First-principles data

| Crystal | Method | Remark | Result | experiment |
|---|---|---|---|---|
| TbN₀.₁₄O₁.₂₉/Si₃Ge interface | r²SCAN with hybrid band edges | a learned potential made the glass; this method failed its lab check; 4f levels left out | electron barrier 1.836 eV; hole barrier 1.381 eV | - |
| PdCoO₂ on Si(111) | r²SCAN with HSE06 band edges | this method failed its lab check | electron barrier -0.05 eV; hole barrier 1.17 eV | - |
| amorphous Ta2O5 on Si | r²SCAN with hybrid band edges | a learned potential made the glass; this method failed its lab check | electron barrier 0.481 eV; hole barrier 4.081 eV | the interface of Si with Ta2O5: conduction band offset = 0.45 eV (Ta2O5's edge is the higher, 2.8 nm film, photoelectron spectroscopy), valence band offset = 3.25 eV (Si's edge is the higher, film, XPS) |
| BaO-terminated BaZrO₃(001)–Pd(001) interface | r²SCAN+rVV10 with HSE06 band edges | - | electron barrier 2.28 eV | - |
| hexagonal Pd₂Si(0001)/antifluorite K₂Te(111) | r²SCAN+rVV10 with HSE06 band edges | this method failed a lab check: a barrier's change between two metals on one substrate | electron barrier 0.95 eV; hole barrier 1.83 eV | - |
| Na on InGaAs₂(110) | r²SCAN with HSE06 band edges | this method failed a lab check: a barrier's change between two contacts on one III–V crystal; this method failed a lab check: a barrier's change between two nitrides or other such compounds on Si or Ge | electron barrier -0.34 eV; hole barrier 0.85 eV | - |
| NbGa₃ on GaN(101̄0) | r²SCAN with HSE06 band edges | this method failed its lab check | electron barrier 0.71 eV; hole barrier 2.44 eV | - |
| cubic LuS(100)/rhombohedral BaGeF₆(011̄2) | r²SCAN+rVV10 with HSE06 band edges | this method failed a lab check: a barrier's change between two metals on one substrate | electron barrier 0.55 eV; hole barrier 8.00 eV | - |
| YB₁₂ on ZnO(0001) | r²SCAN with HSE06 band edges | this method failed its lab check | electron barrier 0.56 eV; hole barrier 1.94 eV | - |
| MoB on GaAs(110) | r²SCAN with HSE06 band edges | this method failed its lab check | electron barrier 0.45 eV; hole barrier 0.78 eV | - |
| MoSi2-type TaNi₂(110)/cubic Ge(111) | r²SCAN+rVV10 with HSE06 band edges | this method failed a lab check: a barrier's change between two metals on one substrate | electron barrier 0.63 eV; hole barrier 0.05 eV | - |
| Cr on c-BN(001) | r²SCAN with HSE06 band edges | this method failed its lab check | electron barrier 3.23 eV; hole barrier 2.55 eV | - |